Simulation summary

compound & symmetry & case & theory & remark & result \\
\hline
a-InGaZnO (In:Ga:Zn = 4:1:1) & - & In atom (bonded to 6 O; 2.78 Å from the defect) at an O vacancy holding two H (charge +2; as one H on metal and a hydroxyl; the missing O was bonded to 4 In; nearest metals In at 2.1 Å, In at 2.2 Å, In at 2.3 Å, In at 2.7 Å and In at 3.6 Å) & HSE06 on r2SCAN geometries & such values missed their lab check, which had only other elements; a learned potential made the glass; includes a lasting rearrangement of the glass & ¹¹⁵In quadrupole coupling C_Q (eQV_zz/h) 121 MHz \\
2-atom cluster of ruthenium on an α-cristobalite SiO$_{2}$(101) slab terminated with 4.9 single silanols nm⁻² & - & unreacted with the surface & r2SCAN+rVV10 & this method missed its lab check; rests on an intact structure that is metastable against reacting with the surface; the flat form isn't level & energy of the heaped or upright form less the flat-lying form -0.04 eV \\
pseudomorphic W on Ta(100) & - & - & PBEsol & the same calculation in r2SCAN+rVV10 missed its lab check on wetting & film growth energy per atom for ML 1 with unstrained bulk metal as the reference (negative sign = wetting) 0.67 eV; layer-resolved formation energy per atom, ML 2, relative to unstrained bulk metal 0.10 eV; layer-resolved formation energy per atom, ML 3, relative to unstrained bulk metal 0.24 eV; Δγ for the first monolayer, bulk-metal reference 0.99 J/m²; −E$_{ads}$ per atom for the first monolayer, relative to free atoms (positive = bound) 8.48 eV; subsurface burial energy of the first monolayer, per atom (negative if burial is favored) -0.75 eV \\
peroxide defect formed by hole self-trapping (charge state +2) in amorphous In-Ga-Zn-O (In:Ga:Zn = 1:1:4) & - & on atoms within a few Å of an O site at the top of the valence band, originally bonded to Zn at 1.90 Å, Zn at 2.00 Å, Zn at 2.04 Å, Zn at 2.05 Å & HSE06 (relaxed in HSE06) & a learned potential made the glass; not checked against measurements, and a related check on crystals missed; one site in one model; includes a lasting rearrangement of the glass & effective correlation energy U -0.81 eV \\
WF$_{6}$ adsorbed on the clean Ta(110) surface & - & coverage 0.81 per nm², reacted: split into WF4 (on Ta) and 2 × F (on Ta), 2 W-F bonds opened & vdW-DF2 & the same calculation in r2SCAN+rVV10 missed its lab check; other products may be lower & reaction energy for chemisorption from the gas, with reaction at the surface (negative = exothermic) -4.88 eV \\
clean Y$_{2}$O$_{3}$(111) slab with the bixbyite structure & - & reaction YCl3(NH3)* + 3 H* (on O) → Y vacancy holding 3 H + YCl3(NH3)(g) at a top Y atom (originally bonded to 5 O), 1.94 nm² cell & r2SCAN+rVV10 & not checked against measurements; a state may be metastable & energy cost of releasing the etch product from the surface into the gas phase 5.69 eV \\
a-Si$_{3}$N$_{4}$ with 4.3 NH$_{2}$/nm² and 4.3 NH/nm² & - & bis(cyclopentadienyl)dimethylhafnium adsorbed on a full inhibitor layer of butanal (bound by butanal → C4H8O*; 0.9 per nm²), 1.16 nm² cell, gas at 10 Pa & transition-state theory on optB88-vdW//r2SCAN+rVV10 & not checked against measurements; one patch of a glass that a learned potential made; the slab has a lower form; with estimated vibrations & log10 θ$_{mol}$,eq (fractional, non-reactive) at 250 °C -4.2 \\
N(CH$_{3}$)$_{2}$/C54-TiSi$_{2}$(111) (Si-terminated, Si precoverage 17.6 nm⁻²) & - & 1.36 nm² cell & rev-vdW-DF2 & this method missed its lab check on clean surfaces; the surface itself rearranges; the layer rearranges into a lower form than its reference; the layer has a lower arrangement that the search missed; the search may have missed a lower arrangement of the layer & formation energy relative to CH$_{4}$(g), NH$_{3}$(g) and H$_{2}$(g) 0.61 eV; coverage-induced change in adsorption energy from the clean surface (positive if weaker) -0.35 eV \\
(2×1)-reconstructed Si(100) surface with each dimer atom capped by one F & - & O atom (bonded to Mo, and to Si of the surface) of intact adsorbed MoO2Cl2, coverage 0.85 per nm² & r2SCAN+rVV10 & a bond of the surface opens & O-Mo bond distance 1.96 Å; adsorbate–substrate bond distance d(O–Si) 1.68 Å; z coordinate relative to the highest non-hydrogen atom of the slab without adsorbate -1.0 Å \\
hexagonal wurtzite Al$_{0.67}$Sc$_{0.33}$N having Be on 12.5% of its cation sites and compensating vacancies on 4.17% of its N sites & - & stress-free, one quasi-random Al26Sc16Be6N46 cell & r2SCAN & not checked against measurements & lattice constant a 3.274 Å; lattice constant c 4.875 Å \\
β-Ga2O3 & C2/m & Cu on Ga's site, in its lowest form at each charge & r2SCAN & the supercell may bias an open shell's anisotropy; not checked against measurements & dΔE_f/dε for (001) in-plane biaxial strain (positive in tension), q = +1, ε$_{F}$ = 0 at the VBM 15 meV/%; strain derivative of the defect formation energy under uniaxial tension along [100], charge state +1, Fermi level at the VBM 6 meV/% \\
a-InGaZnO (In:Ga:Zn = 1:3:6) & - & O atom (bonded to 1 Ga and 3 Zn; 2.83 Å from the defect) at an O vacancy (charge 0; the missing O was bonded to 2 Ga and 2 Zn; nearest metals Ga at 1.4 Å, Ga at 1.6 Å, Zn at 2.1 Å, Zn at 2.5 Å and Zn at 3.3 Å) & HSE06 on r2SCAN geometries & such values missed their lab check; a learned potential made the glass & ¹⁷O quadrupolar coupling constant C_Q -3.75 MHz \\
gas-phase reaction SnBr4 + H2S → SnBr3(SH) + HBr & - & - & PBE0-D3(BJ) & not checked against measurements; the barrier from the reactants' complex may be much higher & single-step enthalpy of the transition state relative to separated reactants at 298 K 65.1 kJ mol⁻¹; ΔS$_{act}$ at 298 K, 1 bar (one step, reactants at infinite separation) -136 J/(mol K) \\
amorphous SiOₓ with x = 1.75 (modelled as Si40O70) & - & reaction Si-Si + H2O → Si-OH + H-Si of one molecule with one Si-Si bond, at one 2.32 Å bond picked for a low transition state and as typical, with the attacked Si bonded to 3 O and 1 Si, and the leaving Si to 3 O and 1 Si at angles of 103°, 111° and 119° to the bond & r2SCAN on r2SCAN+rVV10 geometries & the same calculation in r2SCAN+rVV10 missed its lab check on reaction energies; the glass is a bond-switching model; other bonds change too & energy change on reaction, starting from the free gas and the gas-free glass (negative when favoured) -0.28 eV \\
dissociation of adsorbed PF$_{3}$ into adsorbed PF$_{2}$ and F on Ru(0001) & - & - & rev-vdW-DF2 & - & F-P bond length in the transition state (breaking bond) 2.11 Å; imaginary frequency of the transition state (magnitude, rigid slab) 185 cm⁻¹; net Bader charge of the adsorbate at the transition state -0.49 e; ZPE difference between transition state and initial state -0.05 eV \\
CH$_{3}$C(CH$_{2}$)CH$_{3}$ on Si-terminated hexagonal MoSi$_{2}$(10$\bar{1}$1) & - & - & detailed balance with unit sticking on optB88-vdW//rev-vdW-DF2 & the same calculation in rev-vdW-DF2 missed its lab check on binding energies & log10 of the desorption rate constant in s⁻¹ at 200 °C 4.7; log10 of the desorption rate constant in s⁻¹ at 300 °C 7.0; log10 of the desorption rate constant in s⁻¹ at 400 °C 8.6 \\